r²SCAN+rVV10 gives VRb3TeSe3 (space group R3m) a hole effective mass in the ab plane of 2.1 m_0 and a m*_h,∥c of 2.2 m_0.
r²SCAN+rVV10 predicts that GaAgCs2Cl6 (space group Fm-3m) has a valence-band separation E_v1 − E_v2 of 0.00 eV.
r2SCAN gives sodium magnesium orthophosphate (space group Pnma) a density-of-states mass of conduction electrons of 0.48 m_0, a 300 K effective density of conduction-band states N_C of 8.4e+18 cm⁻³, an energy difference between the first and second conduction bands of 1.43 eV, a m_h* of 7.1 m_0, a valence-band density-of-states effective mass of 18 m_0 and a valence band effective density of states N_v at 300 K of 1.9e+21 cm⁻³.
r2SCAN predicts that Ru3NiZr4 (space group Pmmm) has a free-carrier plasma frequency of 3.78 eV, an RMS Fermi velocity of 5.03 ×10⁵ m/s, a resistivity–mean free path product (ρλ) of 18.5 ×10⁻¹⁶ Ω m², a ħω_p,min of 2.82 eV, a highest plasma frequency ω_p in any direction of 4.31 eV and a figure of merit ρλ along the optimal transport axis of 14.6 ×10⁻¹⁶ Ω m².
r2SCAN predicts that Al2Ca3Ge4 (space group C2/m) has an abs. cross section per particle volume (small sphere in water, 400–700 nm) of 9.1 μm²/μm³ and an abs. cross section per particle volume (small sphere in water, 700–1350 nm) of 1.6 μm²/μm³.
HSE06 predicts that GaTl2NaF6 (space group Fm-3m) has a theoretical band gap E_g of 5.6 eV.
r2SCAN predicts that Ag2FeZr6 (space group P-62m) (remark: metallic, and in good metals electrons carry most of the heat) has a B/G of 3.54, a v_l of 4.37 km/s, a v_t of 1.98 km/s, a mean acoustic wave velocity of 2.23 km/s, a characteristic Debye temperature Θ of 243 K and a minimum lattice thermal conductivity of 0.62 W m-1 K-1.
r²SCAN+U predicts that FeCoSbO6 (space group P-31c) has an average QTAIM atomic volume of Co of 6.6 Å³, an average QTAIM atomic volume of Fe of 7.9 Å³, an average QTAIM atomic volume of Sb of 8.8 Å³ and an average QTAIM atomic volume of O of 11.5 Å³.
r²SCAN+rVV10 predicts that CH3Cl3Te (space group P2_1/c) has a 2p orbital population per C atom (occupied states) of 3.5, a mean energy of the filled carbon 2p states measured from the valence band edge of -4.15 eV, a 1s orbital population per H atom (occupied states) of 0.6, a mean energy of the filled hydrogen 1s states measured from the valence band edge of -4.50 eV, a 5s orbital population per Te atom (occupied states) of 1.8 and a mean energy of the filled tellurium 5s states measured from the valence band edge of -10.48 eV.
r²SCAN+rVV10 shifted to the HSE06 gap gives MnKRbSe2S (space group C2/m) a refractive index n (λ → ∞) of 2.63, an ε_∞ of 6.93, a RI at 589 nm of 2.67, a long-wavelength refractive-index anisotropy of 0.591, a Δn at 589 nm of 1.339 and a lowest photon energy with direct absorption coefficient α_dir ≥ 1 μm⁻¹ of 1.03 eV.
r²SCAN+rVV10 predicts that GaHg2Cl (space group P2_1/m) has a Cl 3p-band center vs. E_F (occupied states) of -4.54 eV.
r2SCAN gives Ga2Cu2MgY (space group P-3m1) a shear elastic modulus of 51.8 GPa, an E-modulus of 130 GPa, a Poisson's ratio (μ) of 0.26, a ρ_calc of 6.06 g/cm^3, a bulk modulus B of 86.8 GPa and a universal elastic anisotropy index of 0.24.
r2SCAN predicts that Pd3Au2Zn (space group Cmmm) has an unscreened free-carrier plasma energy ħω_p of 5.79 eV, a lowest principal unscreened plasma frequency of 5.65 eV, a localised surface plasmon Q factor (−ε_1/ε_2) for 633 nm light of 0.46, a fraction of incident sunlight absorbed by an opaque specimen of 36 %, a visible light transmittance of a 10 nm film of 27 % and a hyperbolic bandwidth of 0.00 eV.
r²SCAN+rVV10 predicts that La2SrAs3 (space group P-3m1) has a ρλ along the worst axis of 30.2 ×10⁻¹⁶ Ω m².
r²SCAN+U+rVV10 gives VSnTlBr6 (space group P312) an atomic volume of 33 Å3/atom.
r2SCAN gives AlZnSr2 (space group Amm2) (remark: metallic, and in good metals electrons carry most of the heat) a B/G of 1.74, a v_l of 3.86 km/s, a v_t of 2.20 km/s, a mean acoustic wave velocity of 2.44 km/s, a characteristic Debye temperature Θ of 228 K and a minimum lattice thermal conductivity of 0.45 W m-1 K-1.
r2SCAN predicts that CoSmSi (space group P4/nmm) has a bulk modulus K of 80 GPa.
r2SCAN predicts that Ti3VGa2 (space group Cmmm) has an absolute value of the nuclear quadrupole coupling constant of gallium of 6.80 MHz and a maximum gallium nuclear quadrupole resonance (NQR) frequency of 3.40 MHz.
r²SCAN+rVV10 gives C10H10K2O8S2 (space group P21/c) a 3p orbital population per K atom (occupied states) of 6.0, a mean energy of the filled potassium 3p states measured from the valence band edge of -11.70 eV, a 1s orbital population per H atom (occupied states) of 0.6, a mean energy of the filled hydrogen 1s states measured from the valence band edge of -6.13 eV, a 2p orbital population per C atom (occupied states) of 2.9 and a mean energy of the filled carbon 2p states measured from the valence band edge of -4.65 eV.
r2SCAN predicts that TiPbSiO5 (space group C2/c) has an atomic volume of 12 Å3/atom.
r²SCAN+rVV10 predicts that Tl3RbBr4 (space group Cmmm) has an atomic volume of 37 Å3/atom.
HSE06 gives InScCaCl6 (space group P-31c) a theoretical smallest direct gap of 3.70 eV and a theoretical band gap in the presence of spin-orbit coupling of 3.54 eV.
r2SCAN predicts that Zn6SrBa2 (space group P6/mmm) has an absolute value of the nuclear quadrupole coupling constant of strontium of 17.3 MHz, a maximum strontium nuclear quadrupole resonance (NQR) frequency of 2.88 MHz, a zinc electric field gradient (V_zz) of 7.19 ×10²¹ V/m², an asymmetry parameter of the electric field gradient at Zn of 0.05, an absolute value of the nuclear quadrupole coupling constant of zinc of 21.2 MHz and a maximum zinc nuclear quadrupole resonance (NQR) frequency of 6.36 MHz.
r²SCAN+rVV10 shifted to the HSE06 gap gives SbBO3 (space group P-1) a n(589 nm) at 35° from the a axis of 1.91, a n at 589 nm along the indicatrix axis 41° from the crystallographic c axis of 2.02 and a n (λ = 589 nm, E at 41° to b) of 2.09.
r2SCAN predicts that RuCs2P4O13 (space group P-1) has a largest local spin moment inside an integration sphere of 1.12 μ_B.
r²SCAN+rVV10 shifted to the HSE06 gap gives BaLi3Sb2 (space group C2/m) a refractive index n (λ → ∞) of 3.11, an ε_∞ of 9.70, a RI at 589 nm of 3.49, a long-wavelength refractive-index anisotropy of 0.281, a Δn at 589 nm of 0.490 and a lowest photon energy with direct absorption coefficient α_dir ≥ 1 μm⁻¹ of 1.17 eV.
r2SCAN predicts that Ag2LaBa (space group P4/mmm) has a spectral reflectance R(λ) at 450 nm of 42 %, a spectral reflectance R(λ) at 550 nm of 44 %, a spectral reflectance R(λ) at 633 nm of 44 % and a spectral reflectance R(λ) at 650 nm of 43 %.
r2SCAN predicts that PtMo6Ge (space group Pm-3) has a 4p orbital population per Ge atom (occupied states) of 2.9 and a Ge 4p-band center vs. E_F (occupied states) of -4.32 eV.
r2SCAN gives SnInBa2O6 (space group Fm-3m) a spectral reflectance R(λ) at 450 nm of 8 %, a spectral reflectance R(λ) at 550 nm of 6 %, a spectral reflectance R(λ) at 633 nm of 4 % and a spectral reflectance R(λ) at 650 nm of 4 %.
r2SCAN gives TaBaTeO6 (space group P-31c) a visible light transmittance of a 10 nm film of 87 %, a hyperbolic bandwidth of 0.61 eV and a ⟨ε_2^inter⟩ (800–2500 nm) of 0.00.
r²SCAN+U gives AlFeMgO4 (space group P4_122) an energy above the convex hull of 26 meV/atom and a ρ_calc of 4.01 g/cm^3.
r²SCAN+U+rVV10 gives MnCrSnCl6 (space group Cc) a magnetic moment of 0.0 μB per atom.